With DFT (r2SCAN), we obtain for the (310) surface of SrCa3O4 [Pm-3m] an E_surf of 1.0 J m-2.